{"formula": "cubic Ge6Sn17", "sg": "I-43m, No. 217", "case": "temperature: 300", "xc": "r²SCAN", "lattice thermal conductivity along the c axis at 300 K (BTE, r2SCAN) [W/mK]": 7.48}
{"formula": "tetragonal S2Tm", "sg": "P4/nmm, No. 129", "xc": "r²SCAN+rVV10", "lowest principal plasma energy [eV]": 0.17, "ratio of the second-largest to the largest principal plasma energy": 1, "planar-surface αs [%]": 44, "luminous transmittance in daylight (10 nm film) [%]": 86, "plasmonic FOM (−Re ε/Im ε) at 1064 nm": 6.44, "R(1064 nm) [%]": 71}
{"formula": "Ti2MoC2N", "sg": "P63/mmc", "case": "(10-10) surface", "xc": "r²SCAN", "work function [eV]": 3.70}
{"formula": "monoclinic Si2Te3", "sg": "C2, No. 5", "case": "temperature: 600, bands: hse06, carriers: electrons, doping: 19", "xc": "AMSET without the carriers' screening of phonons (r²SCAN's bands fitted to HSE06's, with spin-orbit coupling)", "AMSET electron drift mobility at T = 600 K [cm² V⁻¹ s⁻¹]": 49, "AMSET-calculated n-type mobility at 600 K along the axis with the second-highest mobility [cm² V⁻¹ s⁻¹]": 43, "relative contribution of polar optical phonons to electron scattering in the pure crystal at 600 K [%]": 91, "polar optical phonon scattering rate of electrons in the pure crystal at 600 K [per ps]": 53.1, "AMSET-calculated mobility at 600 K for an electron concentration of 10¹⁹ cm⁻³ [cm² V⁻¹ s⁻¹]": 33, "AMSET n-type conductivity at 600 K for n = 10¹⁹ cm⁻³ [S/cm]": 53}
{"formula": "orthorhombic GaO4Ru", "sg": "Cmmm, No. 65", "xc": "r²SCAN", "incompressibility [GPa]": 198}
{"formula": "cubic As3Ba4", "sg": "I-43d, No. 220", "xc": "r²SCAN+rVV10", "net spin moment [μB/atom]": 0.05}
{"formula": "orthorhombic CrLaS3", "sg": "Pnma, No. 62", "xc": "HSE06", "calculated Eg [eV]": 1.28}
{"formula": "hexagonal Cu3Ga2Sc", "sg": "P63/mmc, No. 194", "xc": "r²SCAN, from the optical spectrum", "plasma frequency of the conduction electrons [eV]": 4.92}
{"formula": "monoclinic Cu4Pb9S2Se9", "sg": "C2/m, No. 12", "xc": "r²SCAN with the gap of HSE06, with independent particles", "film k at 365 nm": 2.82, "thin-film refractive index (n) at λ = 365 nm": 4.41}
{"formula": "ZnSnP2", "sg": "Pmc21", "xc": "r²SCAN+rVV10", "heat of formation [eV/atom]": -0.26, "measured": "ZnSnP2 (I-42d): formation enthalpy = -86.6 kJ/mol"}
{"formula": "rhombohedral B2InMg2", "sg": "R-3m, No. 166", "xc": "r²SCAN+rVV10", "heat of formation [eV/atom]": -0.13}
{"formula": "orthorhombic Ga2Se3", "sg": "Cmc21, No. 36", "xc": "vdW-DF-cx", "net spin moment [μB/atom]": 0.00}
{"formula": "monoclinic AsMg2NaS4Y2", "sg": "C2/m, No. 12", "case": "carriers: holes", "xc": "HSE06 with spin-orbit coupling where it matters, averaged at 300 K, over all directions", "direction-averaged hole mass from HSE06 [m₀]": 0.48}
{"formula": "defect chalcopyrite Ga2HgS4", "sg": "I-4, No. 82", "xc": "r²SCAN+rVV10", "shear modulus G [GPa]": 23, "Young's modulus (Y) [GPa]": 60}
{"formula": "tetragonal BeCdTe2", "sg": "P-4m2, No. 115", "xc": "DD-r²SCANH with spin-orbit coupling", "DD-r2SCANH minimum direct gap minus fundamental gap [eV]": 0.13}
{"formula": "rhombohedral As4BrPr3Sr2", "sg": "R-3m, No. 166", "xc": "r²SCAN+rVV10", "volumetric mass density [g/cm³]": 5.50, "decomposition energy (negative if stable) [meV/atom]": 16}
{"formula": "YZr2Pt2AuSb4", "sg": "Cc", "xc": "r²SCAN", "cell volume per atom [A^3/atom]": 22.1}
{"formula": "rhombohedral B3LiSi", "sg": "R-3m, No. 166", "xc": "r²SCAN", "cell volume per atom [A^3/atom]": 11.6}
{"formula": "α-TiNBr", "sg": "Pmmn", "xc": "HSE06", "calculated Eg [eV]": 1.57}
{"formula": "monoclinic CoNi4W2", "sg": "C2/m, No. 12", "xc": "r²SCAN", "maximum local magnetic moment [μB]": 1.37, "Js [T]": 0.00, "absolute spin polarisation at the Fermi level [%]": 0.00, "min(E_non-FM) − EFM [meV per magnetic atom]": -21}
{"formula": "orthorhombic Ir2Sb4SnTe", "sg": "Pnnm, No. 58", "case": "temperature: 900, doping: 20", "xc": "scattering in proportion to the density of states in r²SCAN with spin-orbit coupling", "Seebeck coefficient at 900 K and an electron concentration of 10²⁰ cm⁻³ with a scattering rate proportional to the density of states [uV/K]": -91, "thermoelectric power for 10²⁰ holes/cm³ at 900 K in the DOS scattering model [uV/K]": -6}
{"formula": "orthorhombic Al2GeO5", "sg": "Pnma, No. 62", "xc": "r²SCAN", "shear modulus G [GPa]": 83, "Young's modulus (Y) [GPa]": 213}
{"formula": "rhombohedral BiLi2O6Sb", "sg": "R3, No. 146", "xc": "r²SCAN", "heat of formation [eV/atom]": -1.55}
{"formula": "SbSF", "sg": "P21/c", "xc": "Meep, on r²SCAN+rVV10 with the gap of HSE06", "WGP extinction ratio at 193 nm [dB]": 26.2, "wire-grid transmission for the passed polarisation at 193 nm [%]": 30}
{"formula": "tetragonal LaSTe3", "sg": "P4/nmm, No. 129", "xc": "r²SCAN+rVV10", "net spin moment [μB/atom]": 0.00}
{"formula": "cubic As4Sn3", "sg": "P-43m, No. 215", "xc": "HSE06", "calculated Eg [eV]": 1.04}
{"formula": "orthorhombic Sc4SeSi3", "sg": "Cmcm, No. 63", "case": "spin-orbit: if heavy", "xc": "r²SCAN", "intrinsic (phonon-limited) resistivity along the easy transport direction at 300 K [uOhm cm]": 14.94, "resistivity anisotropy ρ_max/ρ_min": 8.20, "electrical resistivity due to phonon scattering at 77 K in the Ziman approximation, using r2SCAN with any correction for spin-orbit interaction [uOhm cm]": 3.21, "temperature coefficient of the phonon-limited resistivity at 300 K (r2SCAN, with any spin-orbit correction) [% per K]": 0.396, "r2SCAN Drude scattering time τ of electrons at 300 K, including any SOC correction [fs]": 15.6, "unscreened plasma frequency (r2SCAN, spin-orbit corrected where applicable) [eV]": 3.11}
{"formula": "trigonal B4C3Ti4V", "sg": "P-3m1, No. 164", "xc": "r²SCAN", "shear modulus G [GPa]": 223, "Young's modulus (Y) [GPa]": 522}
{"formula": "tetragonal Ca2P5Th4", "sg": "I4/mmm, No. 139", "xc": "r²SCAN, from the optical spectrum", "plasma frequency of the conduction electrons [eV]": 3.65}
{"formula": "tetragonal GaN6P3", "sg": "I-42d, No. 122", "xc": "r²SCAN", "calculated smallest direct gap [eV]": 3.70}
{"formula": "triclinic AgHgInS3SeZn", "sg": "P1, No. 1", "xc": "r²SCAN", "incompressibility [GPa]": 61}
{"formula": "hexagonal AsHo3SSe", "sg": "P63mc, No. 186", "xc": "r²SCAN+rVV10", "ratio of the second-largest to the largest principal plasma energy": 1, "planar-surface αs [%]": 47, "luminous transmittance in daylight (10 nm film) [%]": 73, "plasmonic FOM (−Re ε/Im ε) at 633 nm": 0.99, "R(633 nm) [%]": 56, "reflectance difference between polarizations at 633 nm [points]": 12}